Simulation summary

crystal	symmetry	case	functional	mean electronic relative permittivity	long-wavelength refractive index (mean over directions)	birefringence (extraordinary less ordinary index)
Ba2LaNbO6	R-3	+1.6% biaxial strain in the (0001) plane	GAM	4.820	2.195	-0.028